Calculated properties

bare Ru(0001), reaction SiH3(NiPr2) → SiH2(NiPr2)* + H* (SiH3(NiPr2) = (diisopropylamino)silane) at a full inhibitor layer of butanethiol (bound by BuSH → C4H9S* + ½ H2; 5.7 per nm²), 1.57 nm² cell by rev-vdW-DF2//r2SCAN+rVV10 (remark: not checked against measurements; from a constrained structure, not a true saddle) => transition-state energy relative to the separated reactants 4.87 eV, E_a from the adsorbed state 5.20 eV
W (110), bare, reaction Hf(NMe2)4 → C8H23HfN4* + H* (by C-H scission; Hf(NMe2)4 = tetrakis(dimethylamido)hafnium) at a full inhibitor layer of diethyl sulfide (bound by Et2S → C2H5S* + C2H5*; 2.7 per nm²), less one molecule per cell,, 1.48 nm² supercell by rev-vdW-DF2//r2SCAN+rVV10 (remark: not checked against measurements; an unconfirmed saddle; the inhibitors move aside, over an unknown barrier) => transition-state energy relative to the separated reactants -0.25 eV, E_a from the adsorbed state 0.56 eV, ΔE_TS, inhibited minus uninhibited surface, each at its best site 2.79 eV
amorphous SiO2 surface bearing 4.1 OH groups per nm², reaction O-[C3H9Si]* + HfCp(OMe)3 → O-Hf(C5H5)(OMe)2* + [C3H9Si]OMe (HfCp(OMe)3 = (cyclopentadienyl)trimethoxohafnium) at a full inhibitor layer of (dimethylamino)trimethylsilane (bound by SiMe3(NMe2) + H* → SiC3H9* + C2H7N; 2.8 per nm²), less one molecule per cell,, 1.45 nm² supercell by rev-vdW-DF2//r2SCAN+rVV10 (remark: not checked against measurements; an unconfirmed saddle; one patch of a glass that a learned potential made; the slab has a lower form) => transition-state energy relative to the separated reactants 1.29 eV, E_a from the adsorbed state 1.89 eV
amorphous Al2O3 with 7.2 OH per nm², reaction O-[C4H12NSi]* + Mo(NtBu)2(NMe2)2 → O-Mo(NtBu)2(NMe2)* + [C4H12NSi]NMe2 (Mo(NtBu)2(NMe2)2 = bis(tert-butylimido)bis(dimethylamido)molybdenum) at a full inhibitor layer of bis(dimethylamino)dimethylsilane (bound by SiMe2(NMe2)2 + H* → SiC4H12N* + C2H7N; 1.8 per nm²), 1.11 nm² cell by optB88-vdW//r2SCAN+rVV10 (remark: not checked against measurements; a higher saddle may lie on the way; an unconfirmed saddle; one patch of a glass that a learned potential made; the slab has a lower form) => transition-state energy relative to the separated reactants 2.39 eV
β-Si3N4(0001) surface terminated with 6.0 OH nm⁻² and 6.0 NH nm⁻², reaction O-H* + HfCpCl3 → O-HfCl3* + CpH (HfCpCl3 = trichloro(cyclopentadienyl)hafnium), 1.50 nm² supercell by ωB97M-V//r2SCAN+rVV10 (remark: r2SCAN+rVV10 missed its lab check on barriers; the slab has a lower form) => transition-state energy relative to the separated reactants 0.64 eV
Mo(110) surface covered by half a monolayer of oxygen on triply coordinated sites in a (2×1) pattern, reaction RuO4 → RuO3* + O*, 1.12 nm² supercell by RPBE//r2SCAN+rVV10 (remark: r2SCAN+rVV10 missed its lab check on barriers; a higher saddle may lie on the way; other bonds change too) => transition-state energy relative to the separated reactants -4.12 eV
amorphous HfO2 with 6.7 OH per nm², reaction O-H* + HfCp(NMe2)3 → O-Hf(C5H5)(NMe2)2* + HNMe2 (HfCp(NMe2)3 = (cyclopentadienyl)tris(dimethylamido)hafnium) at a full inhibitor layer of hexafluoroacetylacetone (enol) (bound by Hhfac + OH* → C5HO2F6* + H2O; 2.5 per nm²), 1.19 nm² cell by optB88-vdW//r2SCAN+rVV10 (remark: not checked against measurements; from a constrained structure, not a true saddle; one patch of a glass that a learned potential made) => transition-state energy relative to the separated reactants 3.84 eV, E_a from the adsorbed state 4.83 eV, ΔE_TS, inhibited minus uninhibited surface, each at its best site 5.58 eV